| crystal | space group | system | theory | remark | ¹³⁹La isotropic hyperfine coupling constant [MHz] | ¹³⁹La dipolar hyperfine term A_dip (A∥ = A_iso + 2A_dip) [MHz] |
|---|---|---|---|---|---|---|
| hexagonal La2O3 | P-3m1 | Zn on La's site, charge +2, spin 3/2, about C3v symmetry, nucleus: La with 7 O at 2.35 to 2.80 Å, 2.77 Å from the atom with the most spin, mean of 6 alike | DD-PBE0 on HSE06 geometries | a lower, rearranged state exists; the ground state is unsure; the isotropic part lacks core polarization | -4.74 | -0.44 |